First-principles data

Q: What does transition-state theory on optB88-vdW//r²SCAN+rVV10 give for the reaction Ru(EtCp)2 → Ru(EtCp)* + EtCp* (Ru(EtCp)2 = bis(ethylcyclopentadienyl)ruthenium) at a full inhibitor layer of butylphosphonic acid (bound by BuPO3H2 → PC4H10O3* + ½ H2; 5.4 per nm²) on bare Cu(111) (1.48 nm² cell, gas at 10 Pa) (remark: not checked against measurements; a surface atom is drawn up, over an unknown barrier; from a constrained structure, not a true saddle; the final products' energy is unknown; with estimated vibrations)?
A: The log10 of the net rate per site in s⁻¹, ignoring competing reactions (150 °C) is -42.5, the log10 of the net rate per site in s⁻¹, ignoring competing reactions (250 °C) is -34.5 and the log10 of the net rate per site in s⁻¹, ignoring competing reactions (350 °C) is -29.0.

Q: What does transition-state theory on HSE06-D3(BJ)//r²SCAN+rVV10 give for the reaction Si-H* + SiH3Cl → Si-Cl* + SiH4 on H-terminated Si(110) (one H per top-layer Si atom) (1.25 nm² periodic slab, gas held at 10 Pa) (remark: r2SCAN+rVV10 missed its lab check on sticking probabilities)?
A: The log10 of the net rate per site in s⁻¹, ignoring competing reactions (150 °C) is -18.2, the log10 of the net rate per site in s⁻¹, ignoring competing reactions (250 °C) is -14.6, the log10 of the net rate per site in s⁻¹, ignoring competing reactions (350 °C) is -12.1 and the log10 of the net rate per site in s⁻¹, ignoring competing reactions (450 °C) is -10.3.